[AM05+U] ScNiSb in F-43m, using the LuNiSb cell parameters: Hill shear modulus = 58.17 GPa, E_VRH = 140.7 GPa, C11 = 162.2 GPa, C12 = 39.94 GPa, C44 = 56.29 GPa, maximum site-projected spin moment = 0.000 μ_B
[PET-OMAD-S (machine-learned potential)] Pb3MgSe4 in R-3m: Hill shear modulus = 23.14 GPa, E_VRH = 60.29 GPa, C11 = 76.06 GPa, C12 = 31.43 GPa, C13 = 42.23 GPa, C33 = 75.77 GPa